Computed values

According to RPBE-D3//r2SCAN+rVV10, AlMe3 adsorbed on bare α-MoO3(010) (non-dissociative adsorption, θ = 0.77 nm⁻²) (remark: not checked against measurements; the gap nearly closes, so it's sensitive to the cell and method; at best metastable, as a reacted form is lower in r2SCAN+rVV10) has an adsorption energy (against half a free Al2Me6 molecule) of -0.30 eV.